Computed values

Formula	Symmetry	Method	Remark	Result	expt.
beta-ditantalum hydride	-	r²SCAN	-	formation energy -0.19 eV/atom	Ta2H (phase not stated): formation enthalpy -32.6 kJ/mol (single crystal, 298 K)
SnIn₂MgAs₄	I-42m	r2SCAN+rVV10	without LO-TO splitting	highest phonon wavenumber at q = 0 (without LO–TO splitting) 296 cm-1	-
PtLu₂	Pnma	r²SCAN	-	ρ 13.06 g/cm3; energy above the lowest-energy combination of other phases -57 meV per atom; cohesion energy 5.83 eV/atom; D(E_F) 0.79 per eV per atom	-
GaZn₃	Pm-3m	GGA-PBEsol	-	ρ 7.40 g/cm3; D(E_F) 0.29 per eV per atom	-